Simulation summary

Q: What does r²SCAN give for the N_i defect in β-Si3N4 [P63/m, hexagonal] (C1-symmetric defect with net charge +1) (remark: the structure may be metastable in r2SCAN)?
A: The nitrogen–nitrogen bond distance in the defect centre is 1.246 Å and the net μ_spin is 0 μ_B.

Task: estimate the r²SCAN result for Li3Zn2Sn4 [P63/mmc] (r2SCAN structure).
Answer: G/A (ballistic) across (0001) 0.174 ×10¹⁵ S/m², G/A (ballistic) across (10-10) 0.261 ×10¹⁵ S/m², G/A (ballistic) across (11-20) 0.257 ×10¹⁵ S/m² and G/A (ballistic) across (10-11) 0.259 ×10¹⁵ S/m²

Q: What does r²SCAN+rVV10 give for the reaction Ru(tmm)(CO)3 → C7H5O3Ru* + H* (by C-H scission; Ru(tmm)(CO)3 = tricarbonyl(trimethylenemethane)ruthenium) at a full inhibitor layer of isopropanol (bound by iPrOH → C3H7O* + ½ H2; 3.8 per nm²) on Ru (0001), bare (1.57 nm² surface unit cell)?
A: The d(C–H) of the reacting pair at the TS is 1.51 Å, the d(H–Ru) of the reacting pair at the TS is 1.66 Å and the d(C–Ru) of the reacting pair at the TS is 2.19 Å.

Task: estimate the RPBE result for cubic GaAs [F-43m, cubic] (under uniaxial tension along [211], all other stress components relaxed) (remark: the same calculation in r2SCAN missed its lab check).
Answer: ideal tensile strength (first maximum of the true stress) 9.91 GPa

Q: What does r²SCAN give for an In atom (neighbours O at 2.05, 2.10, 2.15, 2.22 and 2.22 Å; nearest metal Ga at 3.15 Å; 4.66 Å from the defect) at an O vacancy (charge +1; the missing O was bonded to 4 In; nearest metals In at 2.1 Å, In at 2.2 Å, In at 2.5 Å, In at 2.6 Å and In at 3.6 Å) in amorphous In-Ga-Zn-O (In:Ga:Zn = 3:1:1) (remark: a learned potential made the glass; the structure isn't a minimum in HSE06; this form is never the stable one in HSE06)?
A: The s-orbital spin population in the atom's PAW sphere is 0.004 electrons, the p-orbital spin population in the atom's PAW sphere is 0.005 electrons and the spin-up minus spin-down d occupation in the atom's PAW sphere is 0.001 electrons.

Task: estimate the PBE0-D3(BJ) result for the gas-phase reaction Mo(CO)3 → Mo(CO)2 + CO (remark: this method missed its lab check).
Answer: reaction enthalpy for bond cleavage at 298 K 263.7 kJ/mol and reaction entropy at 298 K and 1 bar 169 J/(mol K)

Task: estimate the CCSD(T)//ωB97X-D3(BJ) result for the gas-phase ligand exchange ReCl5 + Si2H6 → ReHCl4 + SiH3SiH2Cl (remark: not checked against measurements; strong spin-orbit coupling is left out).
Answer: enthalpy of reaction at 298 K -23.4 kJ/mol

Q: What does HSE06 give for one N atom replacing one O atom in amorphous In-Ga oxide (In:Ga atomic ratio 1:1) (at an O site with original bond lengths of 1.84 and 1.86 Å (Ga–O) and 2.08 Å (In–O), EF at the CBM, relative to ½N2 and ½O2) (remark: a learned potential made the glass; not checked against measurements, and a related check on crystals missed; a single hole may be bound too weakly; one site in one model)?
A: The E_f (q = 0) is 4.61 eV.

Q: What does r²SCAN ΔSCF on r²SCAN+rVV10 geometries give for a surface Rh atom (bonded to 9 Rh, and to N of the adsorbate; 0.3 Å above the adsorbate-free surface's top heavy atom; one of 2 alike) beside intact adsorbed Ta(NMe2)5 on bare Rh(111) (coverage 1.01 per nm²) (remark: its lab check passed, but had no case like this; at best metastable, as a reacted form is lower)?
A: The EB(Rh 3d5/2) (EF = 0, calibrated to one experimental line) is 307.07 eV, the Rh 3d5/2 BE shift from the substrate signal is -0.15 eV, the initial-state component of the Rh 3d5/2 binding energy shift with respect to the substrate line is -0.32 eV and the Rh 3d5/2 core-level shift from the substrate line (final-state part only) is 0.17 eV.

Task: estimate the LAK on r²SCAN geometries result for an O atom (bonded to 1 In and 2 Ga; 3.66 Å from the defect) at interstitial H (charge -1; as a hydroxyl; nearest metals Ga at 2.4 Å, Zn at 2.4 Å, Ga at 2.6 Å, In at 2.8 Å and Zn at 2.9 Å) in amorphous In-Ga-Zn-O (In:Ga:Zn = 2:2:1) (remark: such values missed their lab check; a learned potential made the glass; it may ionize in a larger cell; metals trap two of the electrons, and in HSE06 such forms are almost never as stable as charge +1).
Answer: oxygen-17 quadrupolar coupling C_Q 4.08 MHz

Q: What does PBE0-D3(BJ)//ωB97X-D3(BJ) give for the electron-induced cleavage of a free GaCl3(NH3) molecule into neutral GaCl3, the NH3⁺ fragment ion and 2 outgoing electrons (remark: not checked against measurements)?
A: The thermochemical threshold Eth(0 K) is 11.32 eV.

Q: What does HSE06-D3(BJ)//r²SCAN+rVV10 give for MoO2Cl2 adsorbed on a full inhibitor layer of 3-hexyne (bound by hexyne + H* → C6H11*; 2.7 per nm²), less one molecule per cell, on a-TiO2 slab with 4.1 surface OH per nm² (1.46 nm² surface unit cell) (remark: not checked against measurements; includes a rearrangement of the surface; one patch of a glass that a learned potential made)?
A: The molecular adsorption energy (negative if bound) is -1.03 eV.

Q: What does r²SCAN give for the N_O–Vac_O pair in rutile GeO2 (charge state +1)?
A: The mean QTAIM charge q(Ge) of 2 atoms 1.6 Å from the centre of the defect is 2.41 e, the mean QTAIM charge q(O) of 4 atoms 2.4 Å from the centre of the defect is -1.29 e, the Bader partial charge q on one germanium atom lying 3.1 Å from the defect center is 2.52 e, the mean QTAIM charge q(O) of 2 atoms 3.3 Å from the centre of the defect is -1.30 e, the Bader partial charge q on one germanium atom lying 3.3 Å from the defect center is 2.50 e and the mean QTAIM charge q(O) of 4 atoms 3.5 Å from the centre of the defect is -1.27 e.

Q: What does transition-state theory on r²SCAN+rVV10 give for the reaction HfCl4 → HfCl3* + Cl* at a full inhibitor layer of acetylacetone (enol) (bound by Hacac → C5H7O2* + ½ H2; 3.3 per nm²), less one molecule per cell, on Mo (110), bare (1.54 nm² slab cell, gas phase at 10 Pa) (remark: not checked against measurements; the product can fall back, so it assumes a further step that takes 1 s; with estimated vibrations)?
A: The common logarithm of the net per-site reaction rate in s⁻¹ at 150 °C, competition from other reactions ignored is 2.4, the common logarithm of the net per-site reaction rate in s⁻¹ at 250 °C, competition from other reactions ignored is 1.9 and the common logarithm of the net per-site reaction rate in s⁻¹ at 350 °C, competition from other reactions ignored is 0.2.

Task: estimate the r²SCAN+rVV10//rev-vdW-DF2 result for an adlayer of SiH3 on the Si termination of C54-structured TiSi2(111) (1.36 nm² surface supercell) (remark: not checked against measurements; lies above a mixture of thinner and denser layers in rev-vdW-DF2).
Answer: mean reaction energy per adsorbate for forming the adlayer from SiH4(g) and H2(g), at 5.9 nm⁻² -0.31 eV

Task: estimate the transition-state theory with Eckart tunneling on PBE0-D3(BJ)//ωB97X-D3(BJ) result for gas-phase ligand exchange between Co(CH2CHCH2)(CO)3 and Zn(C2H5)2 to form Co(C2H5)(CO)3 and Zn(CH2CHCH2)(C2H5) (remark: not checked against measurements).
Answer: log10 rate constant (cm3 molecule-1 s-1, 100 °C, high-P limit) -23.8, log10 rate constant (cm3 molecule-1 s-1, 200 °C, high-P limit) -22.2, log10 rate constant (cm3 molecule-1 s-1, 300 °C, high-P limit) -21.1 and log10 rate constant (cm3 molecule-1 s-1, 400 °C, high-P limit) -20.4

Q: What does r²SCAN ΔSCF on HSE06 geometries give for an O atom (bonded to 1 Si at 1.61 Å, 1 Zn at 1.96 Å and 1 In at 2.31 Å; 0.1 Å into the amorphous SiO2 from the interface) in a stack of amorphous SiO2 on amorphous InGaZnO4 (model 2) (remark: atoms' shifts narrowly missed their lab check; one small model of the interface; includes this model's interface dipole)?
A: The O 1s core-level shift with respect to the mean binding energy in the a-InGaZnO4 interior is 0.34 eV.

Task: estimate the r²SCAN result for an O atom (bonded to 2 In, 1 Ga and 1 Zn; 2.53 Å from the defect) at an O vacancy holding one H (charge +1; as H on metal; the missing O was bonded to 1 In and 2 Ga; nearest metals Ga at 2.1 Å, Ga at 2.4 Å, In at 2.7 Å, Zn at 3.2 Å and Zn at 3.2 Å) in amorphous In-Ga-Zn-O (In:Ga:Zn = 2:1:2) (remark: such values missed their lab check; a learned potential made the glass).
Answer: oxygen-17 quadrupolar coupling C_Q -3.06 MHz and EFG asymmetry parameter η 0.35

Task: estimate the scalar-relativistic r²SCAN result for an isolated pair of neutral Ar and Ta atoms (lowest electronic state found, spin-unrestricted).
Answer: net unpaired electron count at an internuclear distance of 0.7 Å 3, net unpaired electron count at an internuclear distance of 0.8 Å 3, net unpaired electron count at an internuclear distance of 0.9 Å 1, net unpaired electron count at an internuclear distance of 1 Å 1, net unpaired electron count at an internuclear distance of 1.1 Å 1 and net unpaired electron count at an internuclear distance of 1.2 Å 1

Task: estimate the LAK result for interstitial H in a stack of amorphous HfO2 and amorphous SiO2 between TiN(001) electrodes with 1.7 more O per nm² (2.3 Å from the electrode's outer plane at interface 2 (with the amorphous SiO2), 8.6×10¹³ per cm²) (remark: one site in one model).
Answer: Bader electron transfer from the defect to the electrode 0.47 and charge state of the H atom by Bader charge partitioning 0.65 e

Task: estimate the scalar-relativistic PBE0 result for an isolated neutral O–Se atom pair (zero of energy at infinitely separated atoms, lowest electronic state obtained) (remark: not checked against measurements).
Answer: potential energy of interaction with the atoms 1 Å apart 34.17 eV, potential energy of interaction with the atoms 1.1 Å apart 16.37 eV, potential energy of interaction with the atoms 1.2 Å apart 6.117 eV, potential energy of interaction with the atoms 1.3 Å apart 0.392 eV, potential energy of interaction with the atoms 1.4 Å apart -2.634 eV and potential energy of interaction with the atoms 1.5 Å apart -4.057 eV

Task: estimate the one-shot HSE06 on r²SCAN+rVV10 orbitals and geometries result for a vacuum-separated Hf0.5Zr0.5O2 (001) slab containing 12 cation planes and constructed from the non-centrosymmetric orthorhombic structure (space group Pca2_1) (c-axis polarization, alternating hafnium and zirconium planes, uptake of 2 H2O per face, negative face gaining 1 H⁺ from the positive face, both per 26 Å² cell) (remark: not checked against measurements; sensitive to the arrangement of H; the k-mesh can miss a band edge).
Answer: Eea relative to the bulk conduction-band edge (positively polarised face) 1.17 eV and Eea relative to the bulk conduction-band edge (negatively polarised face) 0.16 eV

Q: What does HSE06 give for interstitial H next to interstitial H in α-quartz SiO2 [P3221] (charge -1, spin 1/2, about C2 symmetry, nucleus: O with 2 Si at 1.58 to 1.69 Å, 2.61 Å from the atom with the most spin, mean of 2 alike) (remark: this charge is never the stable one)?
A: The oxygen-17 hyperfine interaction tensor eigenvalue closest to zero is -2.53 MHz, the ¹⁷O A-tensor eigenvalue of intermediate magnitude is -2.78 MHz, the largest-magnitude principal value of the ¹⁷O hyperfine tensor is -13.4 MHz and the core-polarisation term of the isotropic ¹⁷O HFCC is 2.70 MHz.

Q: What does ωB97M-V//ωB97X-D3(BJ) give for the gas-phase dissociative ionization e⁻ + Mg(OAc)2 → Mg(OAc)⁺ + OAc + 2 e⁻ (remark: not checked against measurements)?
A: The thermochemical threshold Eth(0 K) is 12.30 eV.

Task: estimate the PBEsol on r²SCAN+rVV10 geometries result for Y substituting for Hf paired with an O vacancy at the 180° domain wall on (010) in polar orthorhombic (Pca2₁) HfO2 (wall: locally Pbca with tetragonal pattern reversed and polar layers in register, charge: +1, defect positions: (0, 0, 0) and (-0.25, -0.25, 0.25) in nonpolar parent cell, site: O (CN 3), wall area per complex: 53 Å²) (remark: not checked against measurements; uncorrected for its images' field, which can attract the wall; the defect changes its form as the wall passes).
Answer: energy difference between the two domains (absolute value) 0.000 eV

Task: estimate the PBE0-D3(BJ)//ωB97X-D3(BJ) result for dissociative electron attachment to gas-phase FeCl producing Fe⁻ and Cl (remark: not checked against measurements; a ground state's spin is unsure).
Answer: thermochemical threshold Eth(0 K) 3.45 eV

Q: What does PBEsol (partly with r²SCAN force constants) + T-matrix and Boltzmann transport give for the Li_Al defect in wurtzite AlN [P63mc, hexagonal] (neutral defect with 2 unpaired electrons, concentration 1 × 10²⁰ cm⁻³) (remark: the same calculation in r2SCAN missed its lab check; leaves out scattering by the defect's spin or reorientation; the change in the bonds probably reaches beyond the atoms calculated; rough, as its electronic state depends on the k-points; sensitive to a small gap between the defect's levels)?
A: The average phonon-defect scattering rate at 2 THz due to the mass difference only is 0.069 ns⁻¹, the average phonon-defect scattering rate at 3 THz due to the mass difference only is 0.33 ns⁻¹, the average phonon-defect scattering rate at 4 THz due to the mass difference only is 1.0 ns⁻¹, the average phonon-defect scattering rate at 6 THz due to the mass difference only is 5.0 ns⁻¹, the average phonon-defect scattering rate at 8 THz due to the mass difference only is 26 ns⁻¹ and the average phonon-defect scattering rate at 12 THz due to the mass difference only is 92 ns⁻¹.

Q: What does r²SCAN molecular dynamics give for a primary knock-on oxygen atom in Al2O3 (corundum-type, 4-fold Al coordination, 190-atom cell, T = 0 K, single 42.8 eV recoil event, launched ~3° off one of its bond axes toward the bonded atom, 3° from the vector to a bonded neighbor and 120° from [0001], aimed to pass 0.1 Å from the Al atom 1.9 Å ahead)?
A: The number of surviving Al vacancies is 1, the number of surviving O vacancies is 0.00, the number of surviving interstitials, off-site atoms and antisites is 1, the number of replacement atoms (excluding antisites) is 0.00 and the final PKA displacement is 0.1 Å.

Q: What does ωB97M-V/C-PCM//B3LYP-D4 give for the aqueous reaction HF + [Si(OH)3(OAl(OH)3)]⁻ → Si(OH)4 + [AlF(OH)3]⁻ (undissociated species, c = 1 mol/L, pure H2O as implicit solvent only) (remark: checked against only a few measurements; continuum solvation is poor at so high a charge)?
A: The reaction Gibbs energy ΔrG at 25 °C is -36.6 kJ/mol.

Task: estimate the r²SCAN-D4//ωB97X-D3(BJ) result for the gas-phase dissociative electron attachment e⁻ + Ge(OH)(Me-amd) → Ge(OH) + Me-amd⁻ (Me-amd: N,N'-dimethylacetamidinato) (remark: not checked against measurements).
Answer: thermochemical threshold Eth(0 K) 1.96 eV

Task: estimate the DD-PBE0 result for nitrogen incorporated in place of oxygen in the amorphous InGaZnO4 network (fourfold O site in the pristine host with Zn at 1.97 Å and In at 2.06, 2.20 and 2.21 Å, EF = EC, ½N2 and ½O2 as references) (remark: a learned potential made the glass; not checked against measurements, and a related check on crystals missed; one site in one model).
Answer: E_f (q = +1) 7.06 eV and E_f (q = -1) 3.38 eV

Q: What does PBE0-D3(BJ)/SMD//B3LYP-D4 give for the aqueous oxidation of the Ge-H bond of GeH(SiH3)F-H (a cluster model of SiGe) by H2O2 (3 further explicit waters, etchant at 1 mol/L, multistep oxidation) (remark: this method missed its lab check; ωB97M-V's barriers for Ge and SiGe are far above those from measured etch rates)?
A: The free energy of activation ΔG_act (25 °C, max. rise from reactants or any prior minimum) is 127.1 kJ/mol and the log10 of the Eyring rate constant per bond (s⁻¹) at 25 °C and 1 M etchant is -9.5.